DFT results

B2 S4 Sr1 in R-3, #148, As(S) (2-fold site), 1 out of 24 by HSE => theoretical widest gap near the Fermi level 1.649 eV, theoretical gap between filled and empty levels 1.393 eV, net spin moment of the cell 1 μB, largest spin moment on one atom 0.328 μB
Nb6 Ni7, film, in (10-11) orientation,, thickness of about 8 Å, with substitution of the outermost Nb by Ti by r²SCAN => density of states within about 0.2 eV of the Fermi level 1.159 states/eV per atom
Li4CuNBr2 in Immm by r²SCAN+D3(BJ) => theoretical widest gap near the Fermi level 1.435 eV, theoretical gap between filled and empty levels 1.435 eV
Sc1 Zn2 in P63/mmc, #194, Cd(Zn) (6-fold site), 1 out of 24 by r²SCAN => substitution energy 0.4 eV
Pt9CuSn2 in P4/mmm, neutral Sn vacancy, 24-atom cell by GGA-PBEsol => density of states within about 0.4 eV of the Fermi level 0.857 states/eV per atom
Ag2 Al5 Cu2 Ni1 in Cm, #8 by GGA-PBEsol => formation energy -0.2 eV per atom
MoSi2C3 in P63mc, neutral C-on-Si antisite (site 1 of 2), 48-atom cell by rev-vdW-DF2 => density of states within about 0.4 eV of the Fermi level 0.315 states/eV per atom
C1 In1 Ti1 V1 in P63mc, #186 by r²SCAN+rVV10 => volume 14 Å³ per atom
Se4 Sn1 Zr1 in Cmc21, #36, free-standing 2D crystal, 3-layer slab by rVV10 => ionization potential 5.0 eV
Al1 Ta6 W5 in C2/m, #12, neutral Vac(Ta) (next to 1 Al, 6 Ta and 7 W), 24-atom supercell by r²SCAN+SOC => density of states within about 0.4 eV of the Fermi level 0.752 states/eV per atom
Al2 Mo1 O6 in P42/mnm, #136, (100)-oriented surface, thickness t = 4.5 Å by GGA-PBEsol => electron affinity 5.7 eV
Pt1 S5 Se1 Sn2 in Cm, #8, free-standing 2D crystal, 1 ML by vdW-DF-C09 (remark: doubtful: it includes the strain energy of another functional's geometry) => formation energy -0.5 eV per atom
Ca4FePtO8 in Cmmm by r²SCAN => formation energy -2.3 eV per atom
Pt2I3Br2Cl in P1 by B1WC => theoretical band gap 1.2 eV
In3 Mg2 Y1 in Cmmm, #65, (100)-oriented surface, thickness t = 4.5 Å by r²SCAN (remark: doubtful) => density of states within about 0.2 eV of the Fermi level 0.708 states/eV per atom
NaAcFeH6 in P3m1 by PBE0-1/3 => theoretical widest gap near the Fermi level 4.815 eV, theoretical gap between filled and empty levels 4.815 eV
Li1 O6 Ru1 Sc2 in P21/c, #14, Zr(Sc), 1 out of 8 by optB88-vdW (remark: not the ground state) => theoretical gap between filled and empty levels 0.000 eV
Ag1 Al3 Y4 in P4/mmm, #123, (110)-oriented surface, thickness t = 12.6 Å by HSE (remark: doubtful: it includes the strain energy of another functional's geometry) => surface energy 1.1 J/m²
In1 Pt12 Sn3 in P4/mmm, #123, Ni(Pt) (site 1 of 5), 1 out of 24 by r²SCAN+rVV10 => density of states within about 0.4 eV of the Fermi level 0.424 states/eV per atom
SrBi2HfO6 in R3, Pb substituting for Bi (site 2 of 2), 1 in 6 by HSE => theoretical widest gap near the Fermi level 2.720 eV, theoretical gap between filled and empty levels 0.718 eV, net spin moment of the cell 1 μB, largest spin moment on one atom 0.166 μB
Ba1 Li2 Mn1 O8 V2 in P-3, #147, neutral antisite vanadium on the lithium sublattice, 42-atom supercell by GGA-PBEsol => theoretical gap between filled and empty levels 0.349 eV
Mg4 Sc1 Se5 in I4/mmm, #139, (100)-oriented surface, thickness t = 5.8 Å by r²SCAN => mean distance to the nearest neighbour 2.661 Å, distance between the film's outermost nuclei 3.928 Å, shortest distance between two atoms 2.588 Å
LaMnO3 in Pnma, Cd substituting for Mn, 1 in 8 by GGA-PBEsol => substitution energy 1.7 eV
Co1 Fe2 Ni3 in Cmmm, #65 by MACE-MPA-0 (machine-learned potential) => bulk modulus 192 GPa
Mn2 Pd9 Y1 in P4/mmm, #123, Zn(Mn), 1 out of 4 by GGA-PBEsol (remark: not the ground state) => density of states within about 0.4 eV of the Fermi level 0.811 states/eV per atom, spin polarisation near the Fermi level 3.86 %, net spin moment of the cell 12.25 μB, largest spin moment on one atom 3.870 μB
TaW4Mo in P-3m1, neutral W-on-Ta antisite, 36-atom cell, from the pure elements by r²SCAN => formation energy 0.4 eV
Pd1 Y3 Zn2 in P4/mmm, #123, (110)-oriented surface, thickness t = 5.0 Å by r²SCAN+SOC => surface energy 1.2 J/m²
Pb8 S1 Se6 Te1 in Cmmm, #65, Sb(Se) (site 2 of 2), 1 out of 12 by MS-PBEl (remark: doubtful: it includes the strain energy of another functional's geometry) => substitution energy 1.7 eV
Al3 Pt4 Si1 Sr2 in C222, #21, neutral Si(i), 30-atom supercell by GGA-PBEsol => largest shift of a host atom 0.532 Å
NbMoS2Se2 in Cm, sheet, 2 layers by DFT-LDA => density of states within about 0.2 eV of the Fermi level 0.585 states/eV per atom
YFe4As2 in P42/mnm, (100) surface, 10.7 Å film by GGA-PBEsol => mean distance to the nearest neighbour 2.397 Å, distance between the film's outermost nuclei 10.41 Å, shortest distance between two atoms 2.278 Å
Co1 Ir1 in Pnma, #62, (001)-oriented surface, thickness t = 10.3 Å by r²SCAN => density of states within about 0.2 eV of the Fermi level 0.992 states/eV per atom, spin polarisation near the Fermi level -10.72 %, largest spin moment on one atom 2.190 μB